Computed values

Formula & Symmetry & Functional & Electron m* (∥ c) [m0] & Effective electron mass along a* [m0] & Electron m* (∥ b) [m0] \\
\hline
bismuth niobium oxide BiNbO$_4$ & C2/c, monoclinic & DFT-r2SCAN & 0.61 & 2.3 & 14 \\